DFT results

TiRhCu (I4mm, #107) / DFT (r2SCAN) / resistivity times mean free path, ρλ (in the basal plane): 20.66 10⁻¹⁶ Ω m² / resistivity times mean free path, ρλ (along c): 28.81 10⁻¹⁶ Ω m²
gold (Fm-3m, #225), +1.5% uniaxial strain along [111], other dimensions held / optB86b-vdW / resistivity times mean free path, ρλ (in the basal plane): 8.524 10⁻¹⁶ Ω m² / resistivity times mean free path, ρλ (along c): 8.611 10⁻¹⁶ Ω m² / energy relative to the unstrained cell: 1.566 meV/atom / uniaxial stress, positive in tension: 2.313 GPa
Cd3Zr (P4/mmm) / DFT (r2SCAN) / resistivity times mean free path, ρλ (in the basal plane): 10.91 10⁻¹⁶ Ω m²
LaYS2 (R-3m) / r2SCAN+rVV10 / resistivity times mean free path, ρλ (in the basal plane): 12.69 10⁻¹⁶ Ω m² / resistivity times mean free path, ρλ (along c): 11.78 10⁻¹⁶ Ω m²
LaAgIn2 (R3m), on the lattice of SrAgIn2 / DFT (r2SCAN) / resistivity times mean free path, ρλ (in the basal plane): 16.44 10⁻¹⁶ Ω m² / resistivity times mean free path, ρλ (along c): 28.37 10⁻¹⁶ Ω m²
Ba<sub>2</sub>NiCuAs<sub>2</sub> (P-6m2, #187), on the lattice of Ba2NiAuAs2 / DFT (r2SCAN) / resistivity times mean free path, ρλ (in the basal plane): 18.23 10⁻¹⁶ Ω m²
anti-CdI2-type dititanium monoxide (P-3m1, #164) / DFT (r2SCAN) / resistivity times mean free path, ρλ (in the basal plane): 21.21 10⁻¹⁶ Ω m² / resistivity times mean free path, ρλ (along c): 11.02 10⁻¹⁶ Ω m²
Au<sub>2</sub>AgAl (R-3m, #166) / BLYP / resistivity times mean free path, ρλ (in the basal plane): 12.93 10⁻¹⁶ Ω m² / resistivity times mean free path, ρλ (along c): 14.27 10⁻¹⁶ Ω m²
YCu<sub>3</sub>Al<sub>2</sub> (P6/mmm, #191) / DFT (PBEsol) / resistivity times mean free path, ρλ (in the basal plane): 12.03 10⁻¹⁶ Ω m² / resistivity times mean free path, ρλ (along c): 11.10 10⁻¹⁶ Ω m² / Poisson's ratio (Hill average): 0.259 / longitudinal speed of sound in a polycrystal: 5.759 km/s / transverse speed of sound in a polycrystal: 3.284 km/s / elastic Debye temperature: 436.1 K
Zr<sub>4</sub>AuAg (P4/mmm, #123) / DFT (PBEsol) / resistivity times mean free path, ρλ (in the basal plane): 18.64 10⁻¹⁶ Ω m² / resistivity times mean free path, ρλ (along c): 15.21 10⁻¹⁶ Ω m² / Poisson's ratio (Hill average): 0.341 / longitudinal speed of sound in a polycrystal: 4.466 km/s / transverse speed of sound in a polycrystal: 2.194 km/s / elastic Debye temperature: 267.8 K
Ga<sub>2</sub>InN<sub>2</sub>As (P3m1, #156) / DFT (PBEsol) / resistivity times mean free path, ρλ (in the basal plane): 41.19 10⁻¹⁶ Ω m² / resistivity times mean free path, ρλ (along c): 146.6 10⁻¹⁶ Ω m² / Poisson's ratio (Hill average): 0.317 / Vickers hardness (empirical estimate): 6.862 GPa / longitudinal speed of sound in a polycrystal: 5.273 km/s / transverse speed of sound in a polycrystal: 2.730 km/s
LaYCuZn (P4mm), on the lattice of LaYAuZn / DFT (PBEsol) / resistivity times mean free path, ρλ (in the basal plane): 12.22 10⁻¹⁶ Ω m² / resistivity times mean free path, ρλ (along c): 15.70 10⁻¹⁶ Ω m²
RhAg<sub>2</sub>Ga (P4/mmm, #123) / DFT (r2SCAN) / resistivity times mean free path, ρλ (in the basal plane): 16.28 10⁻¹⁶ Ω m² / resistivity times mean free path, ρλ (along c): 35.39 10⁻¹⁶ Ω m²
TiVAl<sub>2</sub> (I4/mmm, #139) / DFT (r2SCAN) / resistivity times mean free path, ρλ (in the basal plane): 11.81 10⁻¹⁶ Ω m² / resistivity times mean free path, ρλ (along c): 12.22 10⁻¹⁶ Ω m²
delta-titanium(III) nitride, +1.5% biaxial strain in the (001) plane, other dimensions held / DFT-LDA / resistivity times mean free path, ρλ (in the basal plane): 6.062 10⁻¹⁶ Ω m² / resistivity times mean free path, ρλ (along c): 5.908 10⁻¹⁶ Ω m² / energy relative to the unstrained cell: 9.691 meV/atom / mean in-plane stress, positive in tension: 11.29 GPa
IrRh2 (I4/mmm) / DFT-LDA / resistivity times mean free path, ρλ (in the basal plane): 3.639 10⁻¹⁶ Ω m² / resistivity times mean free path, ρλ (along c): 4.311 10⁻¹⁶ Ω m²
ScRhCuSi2 (I-4m2) / DFT (PBEsol) / resistivity times mean free path, ρλ (in the basal plane): 14.01 10⁻¹⁶ Ω m² / resistivity times mean free path, ρλ (along c): 7.113 10⁻¹⁶ Ω m² / Poisson's ratio (Hill average): 0.343 / longitudinal speed of sound in a polycrystal: 6.066 km/s / transverse speed of sound in a polycrystal: 2.966 km/s / elastic Debye temperature: 404.9 K
ScYInGa (P4mm, #99) / DFT (r2SCAN) / resistivity times mean free path, ρλ (in the basal plane): 18.10 10⁻¹⁶ Ω m² / resistivity times mean free path, ρλ (along c): 18.75 10⁻¹⁶ Ω m²
SrMgPt2Si2 (P-3m1) / DFT (PBEsol) / resistivity times mean free path, ρλ (in the basal plane): 9.345 10⁻¹⁶ Ω m² / resistivity times mean free path, ρλ (along c): 75.30 10⁻¹⁶ Ω m² / Poisson's ratio (Hill average): 0.306 / longitudinal speed of sound in a polycrystal: 4.369 km/s / transverse speed of sound in a polycrystal: 2.308 km/s / elastic Debye temperature: 288.5 K
Ir<sub>2</sub>Ni<sub>2</sub>GeSi (P4mm, #99) / DFT (PBEsol) / resistivity times mean free path, ρλ (in the basal plane): 12.56 10⁻¹⁶ Ω m² / resistivity times mean free path, ρλ (along c): 9.934 10⁻¹⁶ Ω m² / Poisson's ratio (Hill average): 0.389 / longitudinal speed of sound in a polycrystal: 4.978 km/s / transverse speed of sound in a polycrystal: 2.124 km/s / elastic Debye temperature: 307.1 K
HfW<sub>3</sub> (P4/mmm, #123) / DFT (r2SCAN) / resistivity times mean free path, ρλ (in the basal plane): 6.350 10⁻¹⁶ Ω m² / resistivity times mean free path, ρλ (along c): 7.195 10⁻¹⁶ Ω m²
Ca4CuZn (P4/mmm) / DFT (PBEsol) / resistivity times mean free path, ρλ (in the basal plane): 14.37 10⁻¹⁶ Ω m² / resistivity times mean free path, ρλ (along c): 15.30 10⁻¹⁶ Ω m² / Poisson's ratio (Hill average): 0.248 / longitudinal speed of sound in a polycrystal: 4.195 km/s / transverse speed of sound in a polycrystal: 2.429 km/s / elastic Debye temperature: 264.1 K
AuSiP<sub>2</sub> (P-4m2, #115) / DFT (r2SCAN) / resistivity times mean free path, ρλ (in the basal plane): 17.61 10⁻¹⁶ Ω m² / resistivity times mean free path, ρλ (along c): 31.07 10⁻¹⁶ Ω m²
Hf<sub>2</sub>PdCu (P4/mmm, #123) / DFT (r2SCAN) / resistivity times mean free path, ρλ (in the basal plane): 10.18 10⁻¹⁶ Ω m² / resistivity times mean free path, ρλ (along c): 9.401 10⁻¹⁶ Ω m²